First-principles data

Pd9Al2In (space group Immm, orthorhombic) by PBEsol → formation energy from the elements -0.57 eV per atom
BaAu2Sn2 (space group I4/mmm), +4.5% shear strain between [110] and [001] by HSE06 → calculated energy gap 0.00 eV
LaPd2Al3 (space group P6/mmm, hexagonal) by LDA (VWN) → density of states within about 0.2 eV of the Fermi energy 0.477 states/eV per atom
CdLa3O (space group Pm-3m) by r2SCAN → crystal density 6.890 g/cm^3, mean distance to the closest neighbouring atom 2.752 angstrom, unit-cell parameter a 5.084 angstrom, ⟨d_NN⟩ (Cd site, 12-fold coordination) 3.595 angstrom
InSnS3 (space group P-31m, trigonal) by optPBE-vdW → formation energy from the elements -0.47 eV per atom
ZnPt2In (space group Pmm2) by HSE12 → calculated energy gap 0.00 eV
Ba3Mg2Zn (space group P4/mmm) by r2SCAN → ρλ product along [001] 21.03 10⁻¹⁶ Ω m²
TiGe (space group P-6m2) by LDA → density of states within about 0.2 eV of the Fermi energy 0.956 states/eV per atom, spin polarisation in the vicinity of the Fermi level 23.69 %, maximum local spin moment 0.714 μ_B
Ru7Rh (space group P-6m2) by r2SCAN → volume per atom 13.5 A^3/atom
SrSnC (space group P4/nmm) by r2SCAN+rVV10 → density of states within about 0.2 eV of the Fermi energy 0.308 states/eV per atom
TlSe-type InGaTe2, (110) biaxial strain, ε = +2% by PBEsol → volume per atom 29.3 A^3/atom
Y2Ni3P4 (space group P-4m2, tetragonal) by OFR2 → density of states within about 0.2 eV of the Fermi energy 0.318 states/eV per atom
Ru3NiAl4 (space group Pmmm, orthorhombic) by HSE06 → density of states within about 0.2 eV of the Fermi energy 0.234 states/eV per atom
In3AlSbP3 (space group Pm, monoclinic) by PET-OMAD-S (machine-learned potential) → volume per atom 26.0 A^3/atom
Hg3HfTi2N6 (space group C2/m) by PET-OMat-S (machine-learned potential) → bulk modulus 152 GPa
ScMnAu4 (space group P4/mmm) by HSE06 → density of states within about 0.4 eV of the Fermi energy 0.291 states/eV per atom, spin polarisation in the vicinity of the Fermi level 0.87 %, maximum local spin moment 4.461 μ_B
InAl4Sb5 (space group Imm2, orthorhombic) by PBEsol (remark: doubtful) → total (electronic + ionic) dielectric constant 14.3
CaAl2Ge2O8 (space group P-3) by SCAN+rVV10 → volume per atom 13.6 A^3/atom
Ag2ZnSnS4 (space group Pc) by PBEsol+D3(BJ) → hole effective mass (harmonic mean over directions) 0.298 m_0
Hf2Pt2Se7Te (space group Pm) by r2SCAN+D3(BJ) → volume per atom 23.8 A^3/atom
Cs2Hg3Pb2S8 (space group P-1, triclinic) by HSE12s → volume per atom 32.0 A^3/atom
Mg3Zn2S3Se2 (space group R3m, rhombohedral), pressurized to 3 GPa by r2SCAN → volume per atom 21.8 A^3/atom
La2Rh3Ni (space group R-3m, rhombohedral) by HSE06 → min. optical phonon freq. at Γ (imag. as negative) 80.53 cm^-1
MgHgO2 (space group R-3m, rhombohedral), -1.2% strain applied along the [0001] axis by PBEsol → calculated energy gap 1.95 eV
Ta2Nb3Mn (space group R-3m, rhombohedral) by r2SCAN → density of states within about 0.2 eV of the Fermi energy 0.475 states/eV per atom
bcc sodium, (111) biaxial strain, ε = -2.25% by MACE-MPA-0 (machine-learned potential) → strain energy 2.002 meV per atom, average in-plane stress (tensile positive) -0.398 GPa
Sr4Te3S (space group Pm-3m, cubic) by r2SCAN → electron band mass 0.36 m_0
CsCl-type cobalt monosilicide (space group Pm-3m, cubic) by HSE06 → magnetic moment per atom 0.47 μB per atom
YNaSTe (space group R3m), on the lattice of YInSTe by PET-MAD-S 1.6 (machine-learned potential) (remark: without LO-TO splitting) → highest optical phonon frequency at Γ 241 cm^-1
In3P2As (space group P-3m1, trigonal) by GFN1-xTB (tight binding) → shear modulus (VRH average) 43.97 GPa, Hill-averaged Young's modulus 114.5 GPa, C11 156.9 GPa, C12 48.68 GPa, C13 84.34 GPa, C33 121.5 GPa
AlInNb2O8 (space group P2) by HSE06 → volume per atom 11.0 A^3/atom
TaAg2Cu3 (space group P4mm), at 16 GPa by LDA → volume per atom 12.7 A^3/atom